Ba₃I₃Sb (310) surface (Pm3̄m) by r²SCAN → specific surface energy 0.3 J m⁻²
Mn₃Fe intermetallic (R3̄m), (101̄7) surface plane by r²SCAN → specific surface energy 1.8 J m⁻²
As₂AuP (211) surface (I4̄2d) by r2SCAN+rVV10 → specific surface energy 0.5 J m⁻²
B₄₉C₇Tm₃ (112̄) surface (P1) by r²SCAN (remark: may be polar) → specific surface energy 2.8 J m⁻²
HfPt₆In intermetallic (Fm3̄m), (211) surface plane by r²SCAN → specific surface energy 2.1 J m⁻²
Ni9Ge (Cmmm), (010) surface by r²SCAN → specific surface energy 2.0 J m⁻²
Sc₃PtC₄ (scandium platinum carbide) (Immm), (112) surface plane by r²SCAN → specific surface energy 1.3 J m⁻²
Ca₃Zn₂S₅ (calcium zinc sulfide) (Pnma), (210) surface plane by r²SCAN → specific surface energy 0.7 J m⁻²
Mg2TiNbO5N (Pbca), (101) surface by r²SCAN → specific surface energy 1.2 J m⁻²
SmScRu₂Si₂ (samarium scandium ruthenium silicide) (Pmn2₁), (012) surface plane by r²SCAN → specific surface energy 1.5 J m⁻²
Tl₄SnS₄ (thallium tin sulfide) (C2/m), (100) surface plane by r2SCAN+rVV10 → specific surface energy 0.3 J m⁻²
MnFeSi₂ (manganese iron silicide) (P2₁), (102) surface plane by r²SCAN → specific surface energy 1.9 J m⁻²
BeCN2 (I-42d), (210) surface by r2SCAN+rVV10 → specific surface energy 0.6 J m⁻²
CaFe₂Ge₂ (calcium iron germanide) (C2/m), (100) surface plane by r²SCAN → specific surface energy 1.2 J m⁻²
bismuth uranate (Bi₂UO₆) (Immm), (112) surface plane by r²SCAN (remark: perhaps lowered by a distortion) → specific surface energy 0.4 J m⁻²
KAgMnTe₂ (potassium silver manganese telluride) (P4/nmm), (103) surface plane by r2SCAN+rVV10 → specific surface energy 0.4 J m⁻²
MnFe5 (P63mc), (10-11) surface by r²SCAN → specific surface energy 2.0 J m⁻²
gallium(II) selenide (GaSe) (Iba2), (100) surface plane by r2SCAN+rVV10 → specific surface energy 0.4 J m⁻²
LuInF₆ (lutetium indium fluoride) (Fm3̄m), (110) surface plane by r²SCAN → specific surface energy 0.8 J m⁻²
ScMo₂Co₃Ge₃ (scandium molybdenum cobalt germanide) (Imm2), (132) surface plane, nonmagnetic calculation by r2SCAN+rVV10 (remark: may be polar) → specific surface energy 2.7 J m⁻²
HfMnNiSi₂Ti (001) surface (P2₁/m) by r2SCAN+rVV10 → specific surface energy 2.9 J m⁻²
TiW₇ intermetallic (Im3̄m), (211) surface plane by r²SCAN → specific surface energy 3.6 J m⁻²
TlAgMoS₄ (thallium silver molybdenum sulfide) (I4̄), (110) surface plane by r2SCAN+rVV10 (remark: perhaps lowered by a distortion) → specific surface energy 0.2 J m⁻²
Ti₂NbSn intermetallic (P4₂/mmc), (110) surface plane by r²SCAN → specific surface energy 1.9 J m⁻²